Computed values

first intermediate in the aqueous cleavage of the Hf-O bond of Hf(OH)3-OTi(OH)3 (a cluster model of doped or mixed HfO2) by H3PO4, 3 further explicit waters, etchant at 1 mol/L, a path on which the metal first binds the new group; at this point: with the bond whole and a new group other than water on the metal; ωB97M-V/SMD//B3LYP-D4; Hf-O Wiberg bond order (bond to the leaving group) 0.68; intrinsic atomic orbital charge on the central Hf 1.70 e; intrinsic atomic orbital charge on the leaving O -0.74 e
second intermediate in the aqueous cleavage of the Hf-O bond of Hf(OH)3-OAl(OH)2(H2O) (a cluster model of doped or mixed HfO2) by H3PO4, 3 further explicit waters, etchant at 1 mol/L, a path on which the metal first binds the new group; at this point: with the bond whole and a new group other than water on the metal; ωB97M-V/SMD//B3LYP-D4; Hf-O Wiberg bond order (bond to the leaving group) 0.49; intrinsic atomic orbital charge on the central Hf 1.75 e; intrinsic atomic orbital charge on the leaving O -0.83 e
second transition state in the aqueous cleavage of the Hf-O bond of Hf(OH)3-OHf(OH)3 (a cluster model of HfO2) by acetic acid, 3 further explicit waters, etchant at 1 mol/L, a path on which the metal first binds the new group; at this point: H transfer; ωB97M-V/SMD//B3LYP-D4; Hf-O Wiberg bond order (bond to the leaving group) 0.26; intrinsic atomic orbital charge on the central Hf 1.72 e; intrinsic atomic orbital charge on the leaving O -0.74 e
third transition state in the aqueous cleavage of the Hf-O bond of Hf(OH)3-OHf(OH)3 (a cluster model of HfO2) by two HF, 3 further explicit waters, etchant at 1 mol/L, its parts already together, a path on which the metal first binds the new group; at this point: 2 H transfers; ωB97M-V/SMD//B3LYP-D4; Hf-O Wiberg bond order (bond to the leaving group) 0.34; intrinsic atomic orbital charge on the central Hf 1.81 e; intrinsic atomic orbital charge on the leaving O -0.76 e
intermediate in the aqueous cleavage of the Hf-O bond of Hf(OH)3-OZr(OH)3 (a cluster model of doped or mixed HfO2) by HCl, 3 further explicit waters, etchant at 1 mol/L, its parts already together, a path on which the metal first binds the new group; at this point: with the bond whole and a new group other than water on the metal; ωB97M-V/SMD//B3LYP-D4; Hf-O Wiberg bond order (bond to the leaving group) 0.45; intrinsic atomic orbital charge on the central Hf 1.62 e; intrinsic atomic orbital charge on the leaving O -0.82 e; Hf-Cl Wiberg bond order (new bond) 0.60
first transition state in the aqueous cleavage of the Hf-O bond of Hf(OH)3-OSi(OH)3 (a cluster model of a silicate of Hf) by HF, 3 further explicit waters, etchant at 1 mol/L, a path on which the metal first binds the new group; at this point: Hf-F forms; ωB97M-V/SMD//B3LYP-D4; Hf-O Wiberg bond order (bond to the leaving group) 0.77; intrinsic atomic orbital charge on the central Hf 1.83 e; intrinsic atomic orbital charge on the leaving O -0.97 e; Hf-F Wiberg bond order (forming bond) 0.07
TS2 for Hf–O cleavage in Hf(OH)₃-OHf(OH)₃ (HfO₂ cluster model) by F⁻ in water, 1 further explicit water, etchant at 1 mol/L, a path on which the metal first binds the new group; at this point: H transfer; ωB97M-V/SMD//B3LYP-D4; Hf-O Wiberg bond order (bond to the leaving group) 0.67; intrinsic atomic orbital charge on the central Hf 1.80 e; intrinsic atomic orbital charge on the leaving O -0.88 e
fourth transition state in the aqueous cleavage of the Hf-O bond of Hf(OH)3-OHf(OH)3 (a cluster model of HfO2) by HF2⁻, 2 further explicit waters, etchant at 1 mol/L, a path on which the metal first binds the new group; at this point: Hf-O breaks; ωB97M-V/SMD//B3LYP-D4; Hf-O Wiberg bond order (bond to the leaving group) 0.05; intrinsic atomic orbital charge on the central Hf 1.85 e; intrinsic atomic orbital charge on the leaving O -0.90 e
TS2 for Hf–O bond cleavage in Hf(OH)₃-OHf(OH)₃ (HfO₂ cluster model) by aqueous HF₂⁻, no further explicit waters, etchant at 1 mol/L, a path on which the metal first binds the new group; at this point: Hf-F forms; ωB97M-V/SMD//B3LYP-D4; Hf-O Wiberg bond order (bond to the leaving group) 0.87; intrinsic atomic orbital charge on the central Hf 1.78 e; intrinsic atomic orbital charge on the leaving O -0.86 e; Hf-F Wiberg bond order (forming bond) 0.09
transition state in the aqueous cleavage of the Hf-O bond of Hf(OH)3-OSi(OH)3 (a cluster model of a silicate of Hf) by acid hydrolysis with H3O⁺, 3 further explicit waters, etchant at 1 mol/L, hydrolysis; at this point: Hf-O breaks; ωB97M-V/SMD//B3LYP-D4; Hf-O Wiberg bond order (bond to the leaving group) 0.06; intrinsic atomic orbital charge on the central Hf 1.86 e; intrinsic atomic orbital charge on the leaving O -0.88 e
second transition state in the aqueous cleavage of the Hf-O bond of Hf(OH)3-OTi(OH)3 (a cluster model of doped or mixed HfO2) by HF2⁻, 3 further explicit waters, etchant at 1 mol/L, a path on which the metal first binds the new group; at this point: Hf-F forms; ωB97M-V/SMD//B3LYP-D4; Hf-O Wiberg bond order (bond to the leaving group) 0.69; intrinsic atomic orbital charge on the central Hf 1.80 e; intrinsic atomic orbital charge on the leaving O -0.77 e; Hf-F Wiberg bond order (forming bond) 0.07
first intermediate in the aqueous cleavage of the Hf-O bond of Hf(OH)2F-OHf(OH)3 (a cluster model of HfO2) by H2O2 (keeping its O-O bond), 3 further explicit waters, etchant at 1 mol/L, a path on which the metal first binds the new group; at this point: with the bond whole and a new group other than water on the metal; ωB97M-V/SMD//B3LYP-D4; Hf-O Wiberg bond order (bond to the leaving group) 0.51; intrinsic atomic orbital charge on the central Hf 1.80 e; intrinsic atomic orbital charge on the leaving O -0.82 e
transition state in the aqueous cleavage of the Hf-O bond of Hf(OH)3-OY(OH)2(H2O) (a cluster model of doped or mixed HfO2) by OH⁻, 3 further explicit waters, etchant at 1 mol/L, hydrolysis; at this point: Hf-O breaks; ωB97M-V/SMD//B3LYP-D4; Hf-O Wiberg bond order (bond to the leaving group) 0.08; intrinsic atomic orbital charge on the central Hf 1.71 e; intrinsic atomic orbital charge on the leaving O -0.95 e
first transition state in the aqueous cleavage of the Hf-O bond of Hf(OH)3-OZr(OH)3 (a cluster model of doped or mixed HfO2) by HF, 3 further explicit waters, etchant at 1 mol/L, a path on which the metal first binds the new group; at this point: Hf-F forms; ωB97M-V/SMD//B3LYP-D4; Hf-O Wiberg bond order (bond to the leaving group) 0.55; intrinsic atomic orbital charge on the central Hf 1.82 e; intrinsic atomic orbital charge on the leaving O -0.82 e; Hf-F Wiberg bond order (forming bond) 0.07
fourth intermediate in the aqueous cleavage of the Hf-O bond of Hf(OH)3-OZr(OH)3 (a cluster model of doped or mixed HfO2) by H3PO4, 3 further explicit waters, etchant at 1 mol/L, a path on which the metal first binds the new group; at this point: with the bond whole and a new group other than water on the metal; ωB97M-V/SMD//B3LYP-D4; Hf-O Wiberg bond order (bond to the leaving group) 0.24; intrinsic atomic orbital charge on the central Hf 1.71 e; intrinsic atomic orbital charge on the leaving O -0.68 e
second reaction intermediate (IM2) in the aqueous-phase Hf–O scission of the HfO₂ model cluster Hf(OH)₃-OHf(OH)₃ by H₂SO₄, 3 further explicit waters, etchant at 1 mol/L, its parts already together, a path on which the metal first binds the new group; at this point: with the bond whole and a new group other than water on the metal; ωB97M-V/SMD//B3LYP-D4; Hf-O Wiberg bond order (bond to the leaving group) 0.28; intrinsic atomic orbital charge on the central Hf 1.76 e; intrinsic atomic orbital charge on the leaving O -0.67 e
first transition state for Hf–O bond cleavage in Hf(OH)₃-OHf(OH)₃ (HfO₂ cluster model) by HBr in water, 3 further explicit waters, etchant at 1 mol/L, its parts already together, a path on which the metal first binds the new group; at this point: Hf-Br forms; ωB97M-V/SMD//B3LYP-D4; Hf-O Wiberg bond order (bond to the leaving group) 0.54; intrinsic atomic orbital charge on the central Hf 1.77 e; intrinsic atomic orbital charge on the leaving O -0.81 e; Hf-Br Wiberg bond order (forming bond) 0.11
the first transition state in the aqueous cleavage of the Hf-O bond of Hf(OH)3-OY(OH)2(H2O) (a cluster model of doped or mixed HfO2) by HF2⁻, 3 further explicit waters, etchant at 1 mol/L, a path on which the metal first binds the new group; at this point: Hf-F forms; ωB97M-V/SMD//B3LYP-D4; Hf-O Wiberg bond order (bond to the leaving group) 0.53; intrinsic atomic orbital charge on the central Hf 1.76 e; intrinsic atomic orbital charge on the leaving O -0.82 e; Hf-F Wiberg bond order (forming bond) 0.08
TS1 for Hf-O cleavage of Hf(OH)₃-OHf(OH)₃ (HfO₂ cluster model) by aqueous Cl⁻, 3 further explicit waters, etchant at 1 mol/L, a path on which the metal first binds the new group; at this point: Hf-Cl forms; ωB97M-V/SMD//B3LYP-D4; Hf-O Wiberg bond order (bond to the leaving group) 0.44; intrinsic atomic orbital charge on the central Hf 1.74 e; intrinsic atomic orbital charge on the leaving O -0.83 e; Hf-Cl Wiberg bond order (forming bond) 0.16
transition state in the aqueous cleavage of the Hf-O bond of Hf(OH)3-OHf(OH)3 (a cluster model of HfO2) by OH⁻, 3 further explicit waters, etchant at 1 mol/L, hydrolysis; at this point: Hf-O breaks; ωB97M-V/SMD//B3LYP-D4; Hf-O Wiberg bond order (bond to the leaving group) 0.06; intrinsic atomic orbital charge on the central Hf 1.74 e; intrinsic atomic orbital charge on the leaving O -0.90 e